Computed values

[transition-state theory on PBEsol] a single Pb adatom on Ru(10-10) (remark: the same calculation in r2SCAN+rVV10 missed its lab check on barriers): rate per path of hopping in the second easiest direction (25 °C) = 6.6e-06 s⁻¹, rate per path of hopping in the second easiest direction (100 °C) = 0.020 s⁻¹, rate per path of hopping in the second easiest direction (250 °C) = 180 s⁻¹, rate per path of hopping in the second easiest direction (400 °C) = 28000 s⁻¹
[transition-state theory on RPBE with r²SCAN+rVV10's prefactor] individual silver atom adsorbed on the (110) surface of copper under an equibiaxial compressive strain of 3% (remark: not checked against measurements): rate per path of hopping in the second easiest direction (25 °C) = 32 s⁻¹, rate per path of hopping in the second easiest direction (100 °C) = 5100 s⁻¹, rate per path of hopping in the second easiest direction (250 °C) = 1.6e+06 s⁻¹, rate per path of hopping in the second easiest direction (400 °C) = 4.1e+07 s⁻¹